Compound	Symmetry	Case	Functional	Work function Φ [eV]
orthorhombic Fe5As	Cmmm	(010) face, 5.9 Å thick	BEEF-vdW	5.28